DFT results

crystal, system, functional, remark, result
threefold-coordinated Si atom (Si_3≡Si•) near the interface of Hf0.5Zr0.5O2/SiO2 on Si(001), "at a depth of 0.6 Å in Si, measured from interface 1 between its upper (001) face and SiO2", TASK, one site in one model; one charge is only metastable; the same calculation in HSE06 failed its lab check, (+1/0) charge transition level above the Si VBM -0.33 eV
a Si dangling bond (backed by three Si) near the interface of ZrO2/SiO2 on Si(001), "0.7 Å into the Si from interface 4, the lower (001) face of Si against SiO2", TASK, one site in one model; the same calculation in HSE06 failed its lab check, (0/-1) charge transition level above the Si VBM 0.65 eV
a Si dangling bond (backed by two Si and one O) with As in place of the Si near the interface of HfO2/SiO2 on Si(001), "0.6 Å into the Si from interface 1, the upper (001) face of Si against SiO2", DFT-r2SCAN, one site in one model; one charge is only metastable; the same calculation in HSE06 missed its lab check, (0/-1) charge transition level above the Si VBM 1.07 eV; (0/-2) charge transition level above the Si VBM 0.98 eV; (-1/-2) charge transition level above the Si VBM 0.88 eV
Si monovacancy near the SiO2/Si(001) interface (model 3), "site with 4 bonded Si neighbours, 2.0 Å into Si from interface 2", DFT-HSE06, one site in one model; one charge is only metastable; the defect moves or rebonds away from this site; includes a wider rearrangement of the stack; not converged with the cell's size; this method missed its lab check, "(+1/0) charge transition level above the Si VBM -1.45 eV; distance of the (+1/0) trap level below E_C of Si 2.57 eV; thermodynamic charge-state transition energy (+1/0) measured from the valence band top of amorphous SiO2 2.70 eV; thermodynamic transition level (+1/0), energy below the conduction band minimum of amorphous SiO2 4.77 eV; (0/-1) charge transition level above the Si VBM 1.51 eV; distance of the (0/-1) trap level below E_C of Si -0.39 eV"
N dangling bond (back-bonded to two Si atoms) with added H near the Si3N4/Si(001) interface, "in the silicon, 0.7 Å away from interface 1", DFT-HSE06, one site in one model; a lower structure may be missing; includes a wider rearrangement of the stack; this method missed its lab check, (+2/0) charge transition level above the Si VBM 0.06 eV
V_N near the Si4O5N2/Si(001) interface, "d = 0.4 Å from interface 1 into a-Si4O5N2, local coordination 3 × Si", DFT-r2SCAN, one site in one model; one charge is only metastable; the same calculation in HSE06 missed its lab check, (0/-1) charge transition level above the Si VBM 0.98 eV
silicon vacancy close to the Si(001)/HfO2 interface, "0.3 Å into the Si from interface 1, the upper (001) face of Si against HfO2, at a site bonded to 2 O + 2 Si", DFT-r2SCAN, one site in one model; a metastable level in HSE06; includes a wider rearrangement of the stack; not converged with the cell's size; the same calculation in HSE06 missed its lab check, (-1/-2) charge transition level above the Si VBM 0.59 eV
"unsaturated bond on a Si atom bonded to three other Si atoms, close to the interface of Al2O3 on Si(001)", "at a depth of 0.9 Å in Si, measured from interface 1 between its upper (001) face and Al2O3", DFT-r2SCAN, one site in one model; one charge is only metastable; the same calculation in HSE06 failed its lab check, (+1/0) charge transition level above the Si VBM -0.20 eV